Al(100) [Fm-3m]/RbCl(100) [Fm-3m] stack by r2SCAN+rVV10 with HSE06 band edges (remark: this method failed a lab check: a barrier's change between two metals on one substrate) → electron injection barrier 2.60 eV, hole injection barrier 3.69 eV
Hf(0001) [P63/mmc]/BiTaO4(010) [Pnna] stack, fit 2 by r2SCAN+rVV10 with HSE06 band edges (remark: this method failed a lab check: a barrier's change between two metals on one substrate) → electron injection barrier 1.00 eV, hole injection barrier 3.21 eV
Ho on In2AsP(001) by r2SCAN with HSE06 band edges (remark: this method failed a lab check: a barrier's change between two contacts on one III–V crystal; this method failed a lab check: a barrier's change between two nitrides or other such compounds on Si or Ge; 4f levels left out) → electron injection barrier -0.500 eV, hole injection barrier 1.25 eV
Al(111) [Fm-3m]/Lu2WO6(001) [P2/c] stack by r2SCAN+rVV10 with HSE06 band edges (remark: this method failed a lab check: a barrier's change between two metals on one substrate) → electron injection barrier 0.730 eV, hole injection barrier 4.01 eV
Co(0001) [P63/mmc]/CaO2H2(0001) [P-3m1] stack by r2SCAN+rVV10 with HSE06 band edges (remark: this method failed a lab check: a barrier's change between two metals on one substrate) → electron injection barrier 4.34 eV, hole injection barrier 1.80 eV
NbSe2 contact to monolayer MoSSe (Se side down) by r2SCAN+rVV10 with HSE06 band edges (remark: this method failed a lab check: a barrier's change between two contacts, against spectra) → electron injection barrier 1.73 eV, hole injection barrier 0.213 eV
Pt(100) contact to monolayer SnSe2 by r2SCAN+rVV10 with HSE06 band edges (remark: the sheet didn't stay whole; this method failed a lab check: a barrier's change between two contacts, against spectra) → electron injection barrier 0.205 eV, hole injection barrier 1.23 eV
Cu(111) [Fm-3m]/BaSnF6(11-20) [R-3] stack by r2SCAN+rVV10 with HSE06 band edges (remark: this method failed a lab check: a barrier's change between two metals on one substrate) → electron injection barrier 1.24 eV, hole injection barrier 6.51 eV
Mo2N(001) [I41/amd]/Ba2HfS4(001) [I4/mmm] stack by r2SCAN+rVV10 with HSE06 band edges (remark: this method failed a lab check: a barrier's change between two metals on one substrate) → electron injection barrier -0.682 eV, hole injection barrier 2.30 eV
HfGe2(010) [Cmcm]/MoS2(0001) [R3m] stack by r2SCAN+rVV10 with HSE06 band edges (remark: this method failed a lab check: a barrier's change between two metals on one substrate) → electron injection barrier 0.397 eV, hole injection barrier 1.01 eV
Fm-3m Cu(100) on Cmcm La3TaO7(100) by r2SCAN+rVV10 with HSE06 band edges (remark: this method failed a lab check: a barrier's change between two metals on one substrate) → electron injection barrier 2.86 eV, hole injection barrier 2.07 eV
ZrH2(101) [I4/mmm]/AgAlTe2(103) [I-42d] stack, fit 4 by r2SCAN+rVV10 with HSE06 band edges (remark: this method failed a lab check: a barrier's change between two metals on one substrate) → electron injection barrier 0.960 eV, hole injection barrier 1.00 eV
Zr(0001) [P63/mmc]/CdS(0001)A [P63mc] stack by r2SCAN+rVV10 with HSE06 band edges (remark: this method failed a lab check: a barrier's change between two metals on one substrate) → electron injection barrier -0.0150 eV, hole injection barrier 2.21 eV
Ni3Se2(10-11) [R32]/MgSb2O6(100) [P42/mnm] stack by r2SCAN+rVV10 with HSE06 band edges (remark: this method failed a lab check: a barrier's change between two metals on one substrate) → electron injection barrier 0.164 eV, hole injection barrier 3.11 eV
Fm-3m Al(110) on Cm AlGa3N4(010) [wurtzite (11-20)] by r2SCAN+rVV10 with HSE06 band edges (remark: this method failed a lab check: a barrier's change between two metals on one substrate) → electron injection barrier 1.25 eV, hole injection barrier 2.49 eV
Pt5Se4(001) [P21/c]/Gd3BiO3(100) [C2/m] stack by r2SCAN+rVV10 with HSE06 band edges (remark: this method failed a lab check: a barrier's change between two metals on one substrate; 4f levels left out) → electron injection barrier 1.03 eV, hole injection barrier -0.412 eV
TiS2 contact to monolayer α-In2Se3 (octahedral In down) by r2SCAN+rVV10 with HSE06 band edges (remark: this method failed a lab check: a barrier's change between two contacts, against spectra) → electron injection barrier 0.475 eV, hole injection barrier 1.06 eV
YSb on top of Ga2AsSb(110) by r2SCAN with HSE06 band edges (remark: this method failed a lab check: a barrier's change between two contacts on one III–V crystal; this method failed a lab check: a barrier's change between two nitrides or other such compounds on Si or Ge) → electron injection barrier 0.118 eV, hole injection barrier 0.294 eV
Y3Si5 on Cd2SeTe(001) by r2SCAN with HSE06 band edges (remark: this method failed a lab check: a barrier's change between two contacts on one III–V crystal; this method failed a lab check: a barrier's change between two nitrides or other such compounds on Si or Ge) → electron injection barrier -0.233 eV, hole injection barrier 1.33 eV
HoTe(100) [Fm-3m]/Ga2O3(100) [C2/m] stack by r2SCAN+rVV10 with HSE06 band edges (remark: this method failed a lab check: a barrier's change between two metals on one substrate; 4f levels left out) → electron injection barrier 0.0346 eV, hole injection barrier 4.13 eV
TiN(100) contact to monolayer InSe by r2SCAN+rVV10 with HSE06 band edges (remark: this method failed a lab check: a barrier's change between two contacts, against spectra) → electron injection barrier -0.126 eV, hole injection barrier 2.54 eV
Cmcm ScGe2(010) on F-43m AlSb(100) by r2SCAN+rVV10 with HSE06 band edges (remark: this method failed a lab check: a barrier's change between two metals on one substrate) → electron injection barrier 0.952 eV, hole injection barrier 0.602 eV
MoP(10-10) [P-6m2]/ScAlN2(010) [Pmc21] [wurtzite (10-10)] stack by r2SCAN+rVV10 with HSE06 band edges (remark: this method failed a lab check: a barrier's change between two metals on one substrate) → electron injection barrier 1.09 eV, hole injection barrier 3.12 eV
Im-3m Ta(110) on P63/mmc YCuO2(10-10) by r2SCAN+rVV10 with HSE06 band edges (remark: this method failed a lab check: a barrier's change between two metals on one substrate) → electron injection barrier 1.30 eV, hole injection barrier 2.63 eV
P4/mmm SrNb4O6(001) on Ibam SiSe2(010) by r2SCAN+rVV10 with HSE06 band edges (remark: this method failed a lab check: a barrier's change between two metals on one substrate) → electron injection barrier 0.285 eV, hole injection barrier 2.37 eV
Fm-3m Cu(100) on Fm-3m BaSe(100) by r2SCAN+rVV10 with HSE06 band edges (remark: this method failed a lab check: a barrier's change between two metals on one substrate) → electron injection barrier 0.500 eV, hole injection barrier 2.17 eV
Sb on top of ZnTe(110) by r2SCAN with HSE06 band edges (remark: this method failed a lab check: a barrier's change between two contacts on one III–V crystal; this method failed a lab check: a barrier's change between two nitrides or other such compounds on Si or Ge) → electron injection barrier 1.22 eV, hole injection barrier 0.736 eV
TiN(001) on BeAl2O4(100) (olivine structure) by r2SCAN+rVV10 with HSE06 band edges → electron injection barrier 4.52 eV
ScPt(110) [Pm-3m]/CeO2(111) [Fm-3m] stack by r2SCAN+rVV10 with HSE06 band edges (remark: this method failed a lab check: a barrier's change between two metals on one substrate) → electron injection barrier 0.742 eV, hole injection barrier 2.74 eV
Er(0001) [P63/mmc]/CuInTe2(103) [I-42d] stack by r2SCAN+rVV10 with HSE06 band edges (remark: this method failed a lab check: a barrier's change between two metals on one substrate; 4f levels left out) → electron injection barrier 0.250 eV, hole injection barrier 0.582 eV
Ni3Se2(01-12) [R32]/Ba3W2O9(01-12) [R-3c] stack by r2SCAN+rVV10 with HSE06 band edges (remark: this method failed a lab check: a barrier's change between two metals on one substrate) → electron injection barrier 2.14 eV, hole injection barrier 2.78 eV
SiTe2(0001) [P-3m1]/AlInN2(100) [Pmc21] [wurtzite (11-20)] stack by r2SCAN+rVV10 with HSE06 band edges (remark: this method failed a lab check: a barrier's change between two metals on one substrate) → electron injection barrier 1.82 eV, hole injection barrier 0.698 eV